gaseous Zr(NMe2)3(O2CH)⁻, doublet, anion of: tris(dimethylamido)(formato)zirconium
functional: ωB97X-D3(BJ)
remark: the ion is at best metastable
largest N-Zr-O angle: 150 degrees
O-Zr-O angle: 55 degrees